Computed values

| formula | space group | case | theory | remark | result |
|---|---|---|---|---|---|
| Cs2SrSn2S4 | C2/m | (110) surface, 7.9 Å film | BLYP | doubtful: it includes the strain energy of another functional's geometry | surface energy 0.10 J/m2 |
| HfAlC<sub>2</sub> | P4/mmm, no. 123 | Sn atom occupying an Al lattice site (Sn<sub>Al</sub>), sublattice concentration 1/8 | r2SCAN meta-GGA | - | substitution energy 1.62 eV |
| ordered LiHf<sub>0.5</sub>Ti<sub>0.5</sub>RhPb | P-4m2, no. 115 | - | WC | doubtful: it includes the strain energy of another functional's geometry | energy of mixing from LiHfRhPb and LiTiRhPb in the F-43m structure 2.910 meV/atom |
| MgRh<sub>2</sub>Pt | P4/mmm, no. 123 | - | r2SCAN+SOC | - | density of states within about 0.4 eV of the Fermi level 0.788 states/eV per atom |
| SrWGaO<sub>5</sub> | C2/c, no. 15 | Ta atom occupying a W lattice site (Ta<sub>W</sub>), sublattice concentration 1/4 | r2SCAN meta-GGA | - | density of states within about 0.4 eV of the Fermi level 0.264 states/eV per atom |
| ordered Cd<sub>0.5</sub>Zn<sub>0.5</sub>Se<sub>0.875</sub>Te<sub>0.125</sub> | P3m1, no. 156 | - | HSE06 hybrid DFT | - | calculated widest gap near the Fermi level 0.752 eV; calculated gap between filled and empty levels 0.752 eV |
| Ir<sub>13</sub>AuRh<sub>2</sub> | Cm, no. 8 | closely spaced dopants | r2SCAN meta-GGA | - | density of states within about 0.4 eV of the Fermi level 0.938 states/eV per atom |
| Sc<sub>3</sub>CoAu<sub>2</sub> | P4/mmm, no. 123 | - | HSE06 hybrid DFT | - | density of states within about 0.4 eV of the Fermi level 0.449 states/eV per atom; spin polarisation near the Fermi level 5.20 %; largest spin moment on one atom 1.641 μB |
| Pb<sub>3</sub>CdSn<sub>2</sub>S<sub>6</sub> | P-1, no. 2 | neutral vacancy on the Pb sublattice (V<sub>Pb</sub>) (site 2 of 2), vs. pure elements, 36 atoms/cell | SG4 | doubtful: it includes the strain energy of another functional's geometry | formation energy 1.14 eV |
| Ti<sub>4</sub>O<sub>5</sub> | I4/m, no. 87 | - | GFN1-xTB (tight binding) | - | density of states within about 0.4 eV of the Fermi level 2.186 states/eV per atom |
| PdAuSn<sub>4</sub> | P4/mmm, no. 123 | Ga atom occupying a Sn lattice site (Ga<sub>Sn</sub>), sublattice concentration 1/16 | r2SCAN meta-GGA | - | substitution energy -0.15 eV |
| LaCuIn | P31m, no. 157 | - | HSE12s | - | density of states within about 0.4 eV of the Fermi level 0.580 states/eV per atom |
| Pd<sub>7</sub>Au<sub>3</sub>Zn<sub>2</sub> | Fmmm, no. 69 | - | r2SCAN meta-GGA | - | density of states within about 0.4 eV of the Fermi level 0.650 states/eV per atom |
| TiSiO<sub>4</sub> (001) | P-42<sub>1</sub>m, no. 113 | slab thickness = 5.7 Å | DFT-LDA | doubtful: it includes the strain energy of another functional's geometry | surface energy 1.10 J/m2 |
| Ga<sub>2</sub>Al<sub>4</sub>N<sub>3</sub>As<sub>3</sub> | P3m1, no. 156 | - | r2SCAN+SOC | - | density of states within about 0.4 eV of the Fermi level 0.063 states/eV per atom |
| AgSn<sub>2</sub>GeAs<sub>4</sub> | I-42m, no. 121 | neutral Ge-on-Sn antisite defect (Ge<sub>Sn</sub>), vs. pure elements, 32 atoms/cell | r2SCAN+rVV10 | doubtful: it includes the strain energy of another functional's geometry | formation energy 0.25 eV |